At the DFT (PBEsol) level, a (100)-oriented slab of Ni5Ge (film thickness ~11 Å) shows a density of states within about 0.2 eV of the Fermi level of 1.356 states/eV per atom, a spin polarisation near the Fermi level of -42.97 % and a largest spin moment on one atom of 0.325 μB. At the DFT (r2SCAN) level, IrRh8 (I4/mmm) shows a density of states within about 0.2 eV of the Fermi level of 1.187 states/eV per atom. At the DFT (PBEsol) level, ordered In0.25Ga0.75As0.25Sb0.75 (0 1 0) (Cm) (film thickness 13.8 Å) (remark: doubtful) shows a density of states within about 0.2 eV of the Fermi level of 0.402 states/eV per atom. According to DFT (r2SCAN), a (111) film of La6In2N (about 12 Å thick (on the ordered crystal's own axes)) has a density of states within about 0.2 eV of the Fermi level of 1.052 states/eV per atom. At the DFT (PBEsol) level, Y5Cu4Al (P4/mmm) shows a density of states within about 0.2 eV of the Fermi level of 0.595 states/eV per atom. According to DFT (r2SCAN), the (110) surface of Heusler ScPd2Sn (Fm-3m) (6.9 Å film) has a density of states within about 0.2 eV of the Fermi level of 0.445 states/eV per atom. According to r²SCAN+SOC, VTa2NbC4 (11-20) (R-3m) (film thickness 7.7 Å) has a density of states within about 0.2 eV of the Fermi level of 0.498 states/eV per atom. According to DFT (r2SCAN), BaCa2Mg2In2 (11-20) (R-3m) (film thickness 5.1 Å) has a density of states within about 0.2 eV of the Fermi level of 1.099 states/eV per atom. According to HISS, the (110) surface of ZrCu2Ga (Fm-3m) (6.5 Å film) has a density of states within about 0.2 eV of the Fermi level of 0.407 states/eV per atom. According to PBEsol+SOC, the (10-10) surface of MgNi3 (P63/mmc) (8.9 Å film) has a density of states within about 0.2 eV of the Fermi level of 1.109 states/eV per atom, a largest spin moment on one atom of 0.464 μB and a largest orbital moment on one atom, in size of 0.052 μB. According to WC, the (110) surface of Sc2IrPt (P4/mmm) (4.5 Å film) (remark: doubtful) has a density of states within about 0.2 eV of the Fermi level of 0.655 states/eV per atom. At the hybrid DFT (HSE06) level, TiCoNiGa (F-43m) shows a density of states within about 0.2 eV of the Fermi level of 0.138 states/eV per atom, a spin polarisation near the Fermi level of 100 % and a largest spin moment on one atom of 1.645 μB. At the vdW-DF3-opt2 level, SrCa2Al (1 1 0) (P4/mmm) (film thickness 10.7 Å) shows a density of states within about 0.2 eV of the Fermi level of 0.974 states/eV per atom. According to DFT (r2SCAN), MgLa2Al (1 1 0) (P4/mmm) (film thickness 8.0 Å) (remark: doubtful: the cells may differ in a second way, such as a distortion that only some of them made, so their differences needn't come from the stated change) has a density of states within about 0.2 eV of the Fermi level of 0.905 states/eV per atom. According to DFT (PBEsol), Ti2CO (1 1 0) (I4_1/amd) (film thickness 9.0 Å) has a density of states within about 0.2 eV of the Fermi level of 0.370 states/eV per atom. At the DFT (LDA) level, Sc5Co4Cu (P4/mmm) shows a density of states within about 0.2 eV of the Fermi level of 0.539 states/eV per atom. At the hybrid DFT (HSE06) level, Sr2MgPt2Sn3 (0 1 0) (Cm) (film thickness 8.8 Å) shows a density of states within about 0.2 eV of the Fermi level of 0.341 states/eV per atom. At the hybrid DFT (HSE06) level, Mg4Pt2PdAu (10-10) (R-3m) (film thickness 6.5 Å) shows a density of states within about 0.2 eV of the Fermi level of 0.265 states/eV per atom. At the DFT (PBEsol) level, the (111) surface of Sc6Sn2O (Fm-3m) (15.3 Å film) shows a density of states within about 0.2 eV of the Fermi level of 1.277 states/eV per atom. At the vdW-DF2 level, W2Pt3Pd (Pmm2) shows a density of states within about 0.2 eV of the Fermi level of 0.580 states/eV per atom. According to DFT (PBEsol), Ta5Cr (1 0 0) (Cmmm) (film thickness 9.2 Å) has a density of states within about 0.2 eV of the Fermi level of 1.199 states/eV per atom. According to hybrid DFT (HSE06), a (110)-oriented slab of Pt3Ag7 (≈9-Å-thick layer, film plane {111} in the underlying cubic frame, outermost Ag exchanged for Au) has a density of states within about 0.2 eV of the Fermi level of 0.315 states/eV per atom. According to DFT (PBEsol), Mg2LaZn4 (I4/mmm) (remark: doubtful) has a density of states within about 0.2 eV of the Fermi level of 0.427 states/eV per atom. At the DFT (LDA) level, YNiSn (P-62m) shows a density of states within about 0.2 eV of the Fermi level of 0.400 states/eV per atom. At the HSE12 level, the (101) surface of ScTiAg4 (P4/mmm) (12.8 Å film) shows a density of states within about 0.2 eV of the Fermi level of 0.249 states/eV per atom, a spin polarisation near the Fermi level of -4.92 % and a largest spin moment on one atom of 1.562 μB. At the DFT (LDA) level, FeSi2 (P4/mmm) shows a density of states within about 0.2 eV of the Fermi level of 0.397 states/eV per atom and a mean Fermi velocity of 2.264 10⁵ m/s. According to DFT (r2SCAN), a (100) film of MgHfBi (about 11 Å thick ({110} on the underlying tetragonal axes), with Cd for the outermost Mg) has a density of states within about 0.2 eV of the Fermi level of 0.381 states/eV per atom. According to r²SCAN+D3(BJ)-ATM+SOC, ZrTa2NbN4 (1 1 0) (P4mm) (film thickness 8.8 Å) has a density of states within about 0.2 eV of the Fermi level of 0.354 states/eV per atom. At the DFT (r2SCAN) level, Fe2Pt (0 0 1) (I4_1/amd) (film thickness 5.6 Å) shows a density of states within about 0.2 eV of the Fermi level of 0.741 states/eV per atom, a spin polarisation near the Fermi level of -63.42 % and a largest spin moment on one atom of 3.421 μB. According to r²SCAN+SOC, MgLaPd2Ge2 (10-10) (P-3m1) (film thickness 11.2 Å) has a density of states within about 0.2 eV of the Fermi level of 0.582 states/eV per atom. At the DFT (PBEsol) level, the (110) surface of Pd8Cu (I4/mmm) (11.5 Å film) shows a density of states within about 0.2 eV of the Fermi level of 1.651 states/eV per atom. At the DFT (PBEsol) level, Zr2RuPd (1 1 0) (P4/mmm) (film thickness 9.1 Å) shows a density of states within about 0.2 eV of the Fermi level of 0.844 states/eV per atom.